compound  space group  case  theory  remark  anisotropic ¹⁹³Ir hyperfine constant b (A∥ = a + 2b) [MHz]
alpha-aluminum oxide  -  substitutional Ir impurity at the Al site (Ir_Al), charge +2, spin 1, about C1 symmetry, nucleus: Ir with 6 O at 1.87 to 1.98 Å, part of the defect and with the most spin  HSE06  transition-metal guests' couplings missed their lab check; the orbital term is left out, and may be large; the isotropic part lacks core polarization; in a test radical the isotropic part was over 25% off the all-electron value  11.0
m-zirconium dioxide  -  substitutional Ir impurity at the Zr site (Ir_Zr), charge -2, spin 1/2, about C1 symmetry, nucleus: Ir with 4 O at 1.93 to 2.07 Å and 1 Zr at 2.83 Å, part of the defect and with the most spin  DD-PBE0 on HSE06 geometries  transition-metal guests' couplings missed their lab check; this charge is never the stable one; the orbital term is left out, and may be large; the isotropic part lacks core polarization  -22.3
wurtzite AlN  P63mc  Ir on Al's site, charge -1, spin 3/2, about C3v symmetry, nucleus: Ir with 4 N at 2.10 to 2.14 Å, part of the defect and with the most spin  PBEsol on HSE06 geometries  transition-metal guests' couplings missed their lab check; the orbital term is left out, and may be large; the isotropic part lacks core polarization  1.22
hexagonal gallium nitride  -  substitutional Ir impurity at the Ga site (Ir_Ga), charge -1, spin 3/2, about C3v symmetry, nucleus: Ir with 4 N at 2.11 to 2.14 Å, part of the defect and with the most spin  HSE06  transition-metal guests' couplings missed their lab check; the orbital term is left out, and may be large; the isotropic part lacks core polarization; in a test radical the isotropic part was over 25% off the all-electron value  1.22